Simulation summary

V_O + 2H defect close to the β-Ga₂O₃(2̄01)/amorphous Al₂O₃ interface, 3.3 Å into β-Ga₂O₃ from interface 1; DFT-HSE06 (remark: one site in one model; one charge is only metastable; includes a wider rearrangement of the stack; its depth differs with its charge; this method missed its lab check); E(+2/+1) − E_V(β-Ga₂O₃) 5.49 eV
an O vacancy near the interface of amorphous SiO2 on β-Ga2O3(-201), 0.9 Å into the β-Ga2O3 from interface 2, at a site bonded to 3 Ga; DFT-r2SCAN (remark: one site in one model; a metastable level in HSE06; the same calculation in HSE06 missed its lab check); E(+1/0) − E_V(β-Ga₂O₃) 1.06 eV